Relaxed structures from a DFT study of the Ga vacancy at the Ga core of the perfect 60° dislocation in GaAs (F-43m)

They can include metastable forms and reference structures, such as a clean host or a free molecule. Learned potentials proposed many of the starting structures, and made any amorphous part.

The defect in the dipole's cell (As288Ga287, charge +1), relaxed in r2SCAN:
575
Lattice="18.9511 -19.7375 -0.8986 22.6495 19.7375 0.508 0 0 16.0337" pbc="T T T"
As 24.871 -0.403 -0.201
Ga 27.137 0.485 -0.139
As 23.027 -3.691 0.009
Ga 18.338 -2.877 -0.007
Ga 25.338 -2.84 0.021
Ga 23.192 -6.156 0.139
As 16.096 -3.753 0.082
As 20.641 -16.859 0.21
Ga 23.022 -16.023 0.206
As 23.189 -13.555 0.236
As 25.608 -10.267 0.23
Ga 20.933 -9.445 0.22
As 20.881 -6.981 0.16
As 27.957 -6.91 0.205
Ga 16.266 -6.196 0.219
As 30.317 -3.432 0.201
Ga 16.119 -16.033 0.268
As 16.274 -13.579 0.326
Ga 25.554 -12.76 0.252
Ga 18.581 -12.737 0.264
As 18.626 -10.28 0.265
Ga 27.953 -9.431 0.272
Ga 30.295 -5.984 0.276
Ga 14.058 -9.492 0.382
As 14.006 -7.067 0.386
Ga 11.644 -3.018 0.412
As 11.136 -0.644 0.383
As 11.769 -10.312 0.509
Ga 32.824 -2.789 0.496
Ga 9.473 -6.371 0.619
As 7.16 -7.053 0.725
As 9.469 -3.988 0.745
As 40.418 -0.438 0.665
As 33.451 -0.342 0.684
Ga 35.907 0.45 0.69
As 36.449 2.873 0.838
Ga 5.166 -2.858 0.875
Ga 32.034 3.894 0.942
Ga 1.192 0.441 1.048
Ga 34.416 7.013 0.952
As 5.704 -0.441 1.072
Ga 8.13 0.332 1.065
As 8.82 2.744 1.139
As 29.919 2.763 1.137
As 32.098 6.301 1.056
Ga 27.568 7.066 1.248
Ga 29.812 10.275 1.164
Ga 11.357 3.453 1.267
As 11.314 6.004 1.251
Ga 13.651 6.923 1.328
As 13.655 9.444 1.276
As 27.52 9.49 1.261
Ga 16 10.268 1.349
Ga 25.328 13.584 1.339
Ga 25.473 3.73 1.416
As 18.405 6.15 1.41
As 25.314 6.182 1.355
Ga 20.713 6.978 1.405
As 20.668 9.441 1.376
Ga 22.972 10.277 1.351
As 23.025 12.736 1.379
As 16.061 12.757 1.353
Ga 18.42 13.552 1.397
As 25.5 16.038 1.419
As 14.447 -0.54 1.548
As 16.254 2.835 1.466
As 23.223 2.861 1.515
Ga 18.559 3.684 1.497
As 18.615 16.019 1.459
Ga 20.989 16.861 1.465
Ga 16.68 0.388 1.67
Ga 23.64 0.42 1.746
As 21.372 -0.432 1.756
As 28.625 -0.102 1.796
As 19.522 -3.708 2.019
Ga 21.804 -2.873 1.982
As 26.638 -3.591 2.057
Ga 14.93 -2.926 2.068
Ga 28.97 -2.586 2.107
Ga 19.534 -16.019 2.221
Ga 22.043 -12.726 2.24
As 22.1 -10.255 2.227
Ga 24.433 -9.435 2.223
As 17.421 -7.008 2.224
As 24.406 -6.949 2.158
Ga 19.703 -6.164 2.154
Ga 26.738 -6.09 2.184
As 17.195 -16.882 2.259
As 19.711 -13.559 2.262
Ga 15.18 -12.724 2.341
As 29.117 -10.314 2.293
Ga 17.484 -9.455 2.272
As 31.472 -6.887 2.308
As 15.196 -10.291 2.373
Ga 12.868 -6.269 2.407
As 12.747 -3.856 2.395
Ga 10.631 -9.533 2.536
Ga 33.849 -6.13 2.452
As 34.003 -3.641 2.503
As 10.61 -7.132 2.595
Ga 36.438 -2.869 2.567
As 36.954 -0.434 2.688
Ga 39.344 0.422 2.676
Ga 32.97 0.801 2.745
Ga 6.071 -6.21 2.752
Ga 8.459 -3.094 2.791
As 6.157 -3.778 2.855
Ga 35.459 3.807 2.857
As 35.531 6.223 2.943
As 2.266 -0.416 3.045
As 33.124 3.168 2.97
As 9.047 -0.727 3.092
Ga 4.645 0.437 3.075
As 5.202 2.865 3.107
Ga 7.651 3.623 3.137
Ga 28.82 3.789 3.058
Ga 30.977 7.089 3.078
As 30.958 9.496 3.142
As 7.759 6.115 3.161
As 28.722 6.228 3.205
Ga 10.139 6.894 3.234
As 12.668 2.707 3.311
As 24.11 9.452 3.347
Ga 12.487 10.32 3.259
Ga 26.392 10.3 3.279
As 26.424 12.738 3.327
Ga 13.149 0.238 3.432
As 26.61 2.907 3.431
Ga 14.989 3.637 3.426
As 14.878 6.122 3.356
As 21.883 6.157 3.416
Ga 17.206 6.964 3.4
Ga 24.164 7 3.36
As 17.178 9.441 3.362
Ga 19.507 10.259 3.38
As 19.569 12.726 3.397
Ga 21.898 13.561 3.393
Ga 24.428 16.887 3.438
As 19.771 2.858 3.527
Ga 22.05 3.7 3.499
As 22.093 16.021 3.459
Ga 27.142 0.482 3.622
As 17.903 -0.441 3.722
Ga 20.168 0.412 3.719
As 24.878 -0.41 3.772
As 23.025 -3.692 4.016
Ga 18.339 -2.875 4.002
Ga 25.339 -2.848 4.014
Ga 23.191 -6.158 4.145
As 16.099 -3.749 4.09
As 20.641 -16.859 4.217
Ga 23.022 -16.023 4.213
As 23.189 -13.554 4.244
As 25.609 -10.267 4.238
Ga 20.931 -9.445 4.228
As 20.88 -6.982 4.167
As 27.96 -6.908 4.211
Ga 16.268 -6.19 4.228
As 30.323 -3.428 4.183
Ga 16.115 -16.032 4.271
As 16.271 -13.578 4.333
Ga 25.554 -12.76 4.258
Ga 18.578 -12.737 4.271
As 18.624 -10.279 4.273
Ga 27.955 -9.43 4.277
Ga 30.299 -5.981 4.278
Ga 14.066 -9.48 4.393
As 14.011 -7.058 4.395
Ga 11.643 -3.019 4.419
As 11.137 -0.646 4.389
As 11.781 -10.289 4.52
Ga 32.828 -2.778 4.493
Ga 9.472 -6.374 4.626
As 7.16 -7.057 4.73
As 40.419 -0.438 4.67
Ga 35.914 0.453 4.71
As 9.469 -3.99 4.753
As 33.451 -0.34 4.775
As 36.443 2.874 4.844
Ga 5.168 -2.858 4.883
Ga 34.436 7.043 4.974
As 5.706 -0.441 5.08
Ga 8.132 0.333 5.074
Ga 1.192 0.441 5.053
As 8.82 2.745 5.147
As 29.878 3.098 5.148
Ga 32.1 3.97 5.064
As 32.122 6.358 5.067
Ga 27.575 7.036 5.223
Ga 29.811 10.27 5.167
Ga 11.357 3.454 5.275
As 11.314 6.004 5.26
Ga 13.651 6.924 5.337
As 13.656 9.445 5.284
As 27.526 9.468 5.255
Ga 25.329 13.585 5.347
Ga 25.462 3.737 5.419
As 18.405 6.151 5.419
As 25.314 6.183 5.362
Ga 20.712 6.979 5.414
As 20.668 9.441 5.385
Ga 16 10.268 5.357
Ga 22.972 10.277 5.359
As 23.026 12.735 5.387
As 16.061 12.757 5.362
Ga 18.42 13.552 5.403
As 25.501 16.039 5.428
As 16.255 2.836 5.474
As 23.22 2.861 5.52
Ga 18.559 3.686 5.505
As 18.614 16.019 5.463
Ga 20.989 16.861 5.472
As 14.447 -0.538 5.557
Ga 16.68 0.389 5.679
Ga 23.656 0.425 5.731
As 21.386 -0.432 5.756
As 28.271 -0.362 5.78
As 19.523 -3.708 6.028
Ga 21.805 -2.874 5.991
As 26.613 -3.649 6.067
Ga 14.932 -2.923 6.077
Ga 28.962 -2.756 6.133
Ga 30.245 0.913 6.106
Ga 19.53 -16.021 6.227
Ga 22.038 -12.73 6.247
As 22.093 -10.264 6.235
Ga 24.425 -9.447 6.231
As 17.423 -7.007 6.232
As 24.392 -6.97 6.167
Ga 19.704 -6.164 6.163
Ga 26.72 -6.127 6.193
As 17.19 -16.882 6.264
As 19.707 -13.562 6.269
As 29.117 -10.314 6.301
Ga 17.485 -9.455 6.282
As 31.473 -6.885 6.314
Ga 15.18 -12.725 6.354
As 15.2 -10.291 6.382
Ga 12.87 -6.263 6.417
As 12.748 -3.851 6.404
Ga 10.636 -9.521 6.548
Ga 33.849 -6.124 6.461
As 34.002 -3.636 6.507
As 10.612 -7.122 6.604
Ga 36.438 -2.871 6.572
As 36.96 -0.438 6.697
Ga 39.345 0.422 6.68
Ga 6.073 -6.212 6.758
Ga 8.46 -3.093 6.798
Ga 32.537 0.749 6.836
As 6.159 -3.779 6.862
Ga 35.462 3.797 6.877
As 33.175 3.09 7.007
As 35.538 6.216 6.955
As 9.048 -0.726 7.101
As 2.266 -0.416 7.052
Ga 4.644 0.437 7.081
As 5.201 2.865 7.114
Ga 7.65 3.623 7.144
Ga 30.99 7.115 7.099
Ga 28.759 3.9 7.174
As 7.758 6.116 7.169
As 28.713 6.307 7.234
Ga 10.138 6.894 7.242
As 30.962 9.516 7.153
As 12.669 2.708 7.319
Ga 12.487 10.322 7.267
Ga 26.397 10.29 7.276
As 26.427 12.731 7.33
Ga 13.149 0.24 7.44
As 26.597 2.907 7.44
Ga 14.991 3.638 7.435
As 14.878 6.123 7.365
As 21.884 6.158 7.423
Ga 17.207 6.964 7.409
Ga 24.165 7.002 7.37
As 17.178 9.442 7.371
As 24.112 9.453 7.355
Ga 19.507 10.26 7.389
As 19.569 12.727 7.405
Ga 21.898 13.561 7.4
Ga 24.429 16.887 7.446
As 19.772 2.858 7.535
Ga 22.049 3.701 7.508
As 22.093 16.021 7.466
As 17.909 -0.441 7.727
Ga 20.175 0.413 7.721
Ga 27.054 0.49 7.737
As 24.829 -0.431 7.795
As 23.02 -3.704 8.026
Ga 18.34 -2.875 8.01
Ga 25.33 -2.867 8.027
As 16.1 -3.748 8.098
As 20.639 -16.86 8.224
Ga 23.02 -16.024 8.221
As 25.606 -10.271 8.246
Ga 20.929 -9.449 8.237
As 20.876 -6.987 8.176
As 27.959 -6.917 8.221
Ga 16.27 -6.189 8.236
Ga 23.185 -6.167 8.155
As 30.337 -3.437 8.21
Ga 16.119 -16.034 8.284
As 16.274 -13.58 8.343
As 23.187 -13.557 8.251
Ga 25.552 -12.762 8.267
Ga 18.578 -12.738 8.281
As 18.624 -10.282 8.282
Ga 27.954 -9.436 8.287
Ga 30.301 -5.992 8.29
Ga 14.069 -9.478 8.401
As 14.013 -7.056 8.403
Ga 11.645 -3.015 8.428
As 11.137 -0.641 8.401
As 11.784 -10.287 8.528
Ga 32.867 -2.748 8.511
Ga 9.473 -6.368 8.635
As 7.161 -7.05 8.741
As 40.419 -0.437 8.677
Ga 35.907 0.443 8.714
As 9.47 -3.985 8.762
As 33.506 -0.327 8.758
Ga 5.167 -2.858 8.891
As 36.459 2.866 8.857
Ga 32.129 3.974 9.037
Ga 34.44 7.045 8.981
As 5.703 -0.441 9.088
Ga 8.13 0.333 9.082
Ga 1.191 0.441 9.061
As 32.127 6.361 9.081
As 8.819 2.745 9.155
As 29.895 3.113 9.171
Ga 29.811 10.279 9.18
Ga 11.357 3.454 9.283
As 11.313 6.005 9.268
Ga 13.65 6.924 9.345
Ga 27.56 7.073 9.256
As 13.655 9.445 9.292
As 27.52 9.494 9.273
Ga 25.455 3.736 9.441
As 18.407 6.151 9.427
As 25.313 6.183 9.372
Ga 20.713 6.979 9.423
As 20.669 9.442 9.393
Ga 16 10.269 9.365
Ga 22.973 10.278 9.367
As 23.026 12.736 9.395
As 16.061 12.758 9.369
Ga 18.421 13.554 9.411
Ga 25.331 13.58 9.352
As 25.501 16.036 9.435
As 16.257 2.836 9.483
As 23.216 2.859 9.531
Ga 18.562 3.686 9.515
As 18.615 16.02 9.471
Ga 20.989 16.861 9.479
As 14.452 -0.536 9.565
Ga 16.687 0.39 9.686
As 21.37 -0.437 9.772
As 28.273 -0.356 9.807
Ga 23.631 0.42 9.759
As 19.522 -3.712 10.037
Ga 21.802 -2.878 10.001
As 26.607 -3.653 10.08
Ga 14.934 -2.921 10.085
Ga 28.953 -2.764 10.142
Ga 30.268 0.905 10.088
Ga 19.534 -16.022 10.237
As 22.093 -10.265 10.244
Ga 24.425 -9.449 10.24
As 17.422 -7.009 10.241
As 24.391 -6.973 10.176
Ga 19.702 -6.167 10.172
Ga 26.719 -6.132 10.201
As 17.199 -16.884 10.274
As 19.708 -13.563 10.279
Ga 22.039 -12.731 10.256
As 29.117 -10.316 10.311
Ga 17.484 -9.456 10.291
As 31.475 -6.888 10.326
Ga 15.18 -12.727 10.361
As 15.2 -10.293 10.39
Ga 12.873 -6.262 10.424
As 12.75 -3.85 10.412
Ga 33.852 -6.127 10.469
As 34.014 -3.642 10.519
Ga 10.638 -9.519 10.555
As 10.614 -7.121 10.613
Ga 36.446 -2.867 10.583
As 36.972 -0.436 10.702
Ga 39.349 0.42 10.692
Ga 6.072 -6.209 10.769
Ga 8.459 -3.093 10.808
Ga 32.569 0.727 10.803
As 6.157 -3.777 10.872
Ga 35.457 3.791 10.879
As 33.17 3.083 11
As 35.539 6.212 10.961
As 9.046 -0.725 11.109
As 2.263 -0.416 11.062
Ga 4.643 0.436 11.09
As 5.199 2.864 11.123
Ga 30.992 7.116 11.11
Ga 7.649 3.623 11.153
Ga 28.764 3.904 11.206
As 7.757 6.114 11.178
As 28.713 6.312 11.244
As 30.964 9.518 11.162
As 12.668 2.708 11.327
Ga 10.137 6.893 11.251
Ga 12.487 10.319 11.276
Ga 26.392 10.3 11.296
As 26.425 12.738 11.344
Ga 13.151 0.24 11.447
Ga 14.99 3.638 11.443
As 14.878 6.123 11.373
As 21.883 6.157 11.433
Ga 17.207 6.965 11.417
Ga 24.163 7.002 11.381
As 17.178 9.443 11.379
As 24.111 9.453 11.364
Ga 19.507 10.261 11.397
As 19.569 12.729 11.414
Ga 21.898 13.563 11.409
As 19.774 2.857 11.546
As 26.601 2.911 11.455
Ga 22.053 3.7 11.523
As 22.091 16.023 11.475
Ga 24.428 16.886 11.453
As 17.908 -0.441 11.74
Ga 20.175 0.412 11.74
As 24.832 -0.429 11.808
Ga 27.058 0.496 11.774
As 23.02 -3.703 12.036
Ga 18.341 -2.875 12.019
Ga 25.33 -2.865 12.043
As 16.1 -3.748 12.107
As 20.64 -16.861 12.235
Ga 23.021 -16.024 12.231
Ga 20.929 -9.449 12.246
As 20.877 -6.987 12.185
As 27.959 -6.916 12.231
Ga 16.271 -6.189 12.245
Ga 23.185 -6.166 12.164
As 30.337 -3.434 12.215
Ga 16.121 -16.035 12.289
As 23.188 -13.557 12.261
Ga 25.553 -12.762 12.276
Ga 18.578 -12.739 12.289
As 18.624 -10.282 12.291
As 25.607 -10.271 12.255
Ga 27.954 -9.435 12.296
Ga 30.301 -5.989 12.299
As 16.274 -13.581 12.351
Ga 14.069 -9.478 12.408
As 14.013 -7.056 12.412
Ga 11.644 -3.016 12.436
As 11.137 -0.642 12.405
As 11.785 -10.288 12.535
Ga 32.869 -2.746 12.513
Ga 9.474 -6.37 12.644
As 7.161 -7.051 12.75
As 40.417 -0.437 12.691
Ga 35.907 0.439 12.713
As 9.47 -3.987 12.771
As 33.508 -0.328 12.755
Ga 5.166 -2.858 12.901
As 36.462 2.862 12.859
Ga 32.123 3.964 13.029
Ga 34.438 7.044 12.983
As 5.704 -0.44 13.097
Ga 8.13 0.333 13.091
Ga 1.19 0.44 13.073
As 32.128 6.356 13.088
As 8.818 2.745 13.164
As 29.88 3.149 13.211
Ga 29.812 10.277 13.189
Ga 11.356 3.454 13.292
As 11.313 6.005 13.277
Ga 27.563 7.062 13.274
As 13.655 9.445 13.302
As 27.522 9.488 13.285
As 18.406 6.151 13.435
As 25.312 6.183 13.381
Ga 13.65 6.924 13.353
Ga 20.713 6.978 13.432
As 20.668 9.441 13.402
Ga 16 10.269 13.375
Ga 22.972 10.278 13.376
As 23.025 12.736 13.404
As 16.061 12.758 13.379
Ga 18.42 13.554 13.422
Ga 25.328 13.585 13.364
As 25.5 16.039 13.445
As 16.255 2.835 13.491
As 23.228 2.861 13.544
Ga 18.56 3.685 13.522
Ga 25.474 3.737 13.469
As 18.614 16.02 13.485
Ga 20.988 16.862 13.491
As 14.447 -0.539 13.573
Ga 16.681 0.388 13.695
As 21.386 -0.431 13.786
As 28.262 -0.341 13.844
Ga 23.656 0.426 13.785
As 19.524 -3.708 14.046
Ga 21.805 -2.873 14.011
As 26.612 -3.643 14.092
Ga 14.932 -2.924 14.092
Ga 28.959 -2.743 14.146
Ga 30.237 0.942 14.124
Ga 19.532 -16.021 14.247
Ga 24.426 -9.445 14.248
As 17.423 -7.008 14.25
As 24.393 -6.968 14.184
Ga 19.705 -6.164 14.181
Ga 26.72 -6.122 14.209
As 17.193 -16.882 14.285
As 19.709 -13.562 14.287
Ga 22.04 -12.73 14.265
As 22.095 -10.263 14.253
As 29.117 -10.313 14.32
Ga 17.486 -9.455 14.3
As 31.473 -6.884 14.336
Ga 15.181 -12.726 14.368
As 15.2 -10.292 14.398
Ga 12.871 -6.264 14.432
As 12.747 -3.852 14.421
Ga 33.85 -6.125 14.478
As 34.004 -3.638 14.532
Ga 10.638 -9.523 14.562
As 10.613 -7.124 14.622
Ga 36.438 -2.87 14.596
As 36.958 -0.436 14.712
Ga 39.344 0.422 14.705
Ga 6.072 -6.211 14.777
Ga 8.459 -3.094 14.816
Ga 32.543 0.746 14.763
As 6.157 -3.778 14.88
Ga 35.468 3.796 14.876
As 33.184 3.08 14.988
As 35.538 6.213 14.965
As 9.047 -0.727 15.118
As 2.265 -0.416 15.072
Ga 4.644 0.437 15.1
As 5.201 2.865 15.132
Ga 30.988 7.111 15.116
Ga 7.65 3.623 15.163
As 7.758 6.116 15.187
As 30.963 9.515 15.171
As 12.667 2.707 15.335
Ga 28.833 3.89 15.334
As 28.712 6.307 15.263
Ga 10.138 6.894 15.26
Ga 12.486 10.322 15.285
Ga 26.393 10.297 15.304
As 14.878 6.122 15.381
As 21.884 6.156 15.441
Ga 17.206 6.963 15.425
Ga 24.165 7.002 15.391
As 17.178 9.441 15.387
As 24.11 9.453 15.373
Ga 19.507 10.26 15.406
As 19.569 12.728 15.423
As 26.424 12.737 15.352
Ga 21.897 13.562 15.418
Ga 13.148 0.238 15.457
As 26.632 2.902 15.464
Ga 14.989 3.636 15.451
Ga 22.051 3.698 15.529
As 22.092 16.022 15.485
Ga 24.427 16.887 15.464
As 19.771 2.857 15.553
As 17.904 -0.443 15.747
Ga 20.17 0.411 15.744
